First-principles data

Cu (space group Fm-3m), surface step with line direction [010] on the (100) plane, 9-fold coordinated Cu atom (neighbors within 3.03 Å) on the stepped (701) surface with 12.5 Å wide terraces and unreconstructed single-layer steps by DFT-PBEsol → z − z_bulk (z along the outward normal of the vicinal surface) 0.04 Å, mean bond-length relaxation (d − d_bulk)/d_bulk -0.3 %, centre of the occupied d band (εd − EF) -2.54 eV
RuAl (space group Pm-3m), surface step with line direction [1-10] on the (110) plane, stepped (4 4 -1) surface, 11.9 Å terraces separated by unreconstructed monolayer-high steps, edge termination favored by PBEsol at the middle of the chemical potential range, least coordinated site Al with 7 neighbors, 0.5 Al atoms per period above the bulk-plus-terrace count, evaluated for the Ru atom having 9 neighbors in a 3.09 Å radius by DFT-PBEsol → z − z_bulk (z along the outward normal of the vicinal surface) -0.06 Å, mean bond-length relaxation (d − d_bulk)/d_bulk -0.7 %, centre of the occupied d band (εd − EF) -1.80 eV